We ran PBE on Bi3AlN4 (P-43m) and found that its electronic DOS in a window of about ±0.2 eV centered on the Fermi energy is 0.365 states/eV per atom.
When rock-salt ZrN (Fm-3m) (under biaxial strain of +3% in the (110) plane) is calculated with r²SCAN, the electronic DOS in a window of about ±0.2 eV centered on the Fermi energy is 0.328 states/eV per atom, the Fermi velocity averaged over the Fermi surface is 10.09 10⁵ m/s, the energy difference ΔE with respect to the unstrained lattice is 32.35 meV atom⁻¹ and the half-trace of the in-plane stress tensor (compression negative) is 13.64 GPa.
We ran PBE on LiNbO3-type LiTaO₃ (under biaxial strain of +1% in the (0001) plane) and found that its strain perpendicular to the (0001) plane is -0.578 %.
When a two-dimensional (2D) nanosheet of HfSeTe is calculated with r²SCAN, the ionisation energy is 4.99 eV.
We ran PBE on hexagonal MoP (-1.5% biaxial strain parallel to (0001), zero out-of-plane strain) and found that its electronic DOS in a window of about ±0.2 eV centered on the Fermi energy is 0.369 states/eV per atom, its Fermi velocity averaged over the Fermi surface is 6.515 10⁵ m/s, its energy difference ΔE with respect to the unstrained lattice is 9.736 meV atom⁻¹ and its half-trace of the in-plane stress tensor (compression negative) is -7.428 GPa.
We ran PBEsol on FeCdIn₈ (C222) (shear strain of +1.8% between the [010] and [100] directions) and found that its electronic DOS in a window of about ±0.2 eV centered on the Fermi energy is 0.569 states/eV per atom, its DOS spin polarization near EF is -29.05 %, its maximum site-projected spin moment is 1.753 μ_B, its energy difference ΔE with respect to the unstrained lattice is 0.360 meV atom⁻¹ and its shearing stress (τ) is 0.228 GPa.
We ran PET-MAD-S 1.6 (machine-learned potential) on ZrWSe4 (Pc) and found that its lowest ω_opt(Γ) (< 0 if imaginary) is 47.07 cm-1.
We ran LAK on NaAuC₂N₂ (R-3) (remark: doubtful: it includes the strain energy of another functional's geometry) and found that its E_f is -0.24 eV atom⁻¹.
We ran PBE on Sc2InN3 (Immm) (-1% uniaxial strain along [010]) and found that its theoretical lowest direct band-gap energy E_dir is 1.567 eV.
We ran PBE+D3(BJ) on HfCl₄ (P2/c) (uniaxial strain ε = +1% along [100]) and found that its largest Cl–ligand distance in the first coordination shell is 2.646 Å and its average strain perpendicular to the loading direction is -0.289 %.
When Sr₂GaTaO₆ (I4/m) (under biaxial strain of +1% in the (001) plane) is calculated with PBE (remark: doubtful), the hole conductivity effective mass (directional harmonic mean) is 1.520 mₑ.
We ran PW91 on Mg₃Zn₅O₈ (P3m1) (shear strain of +4.5% between the [11-20] and [0001] directions) and found that its hole conductivity effective mass (directional harmonic mean) is 0.943 mₑ.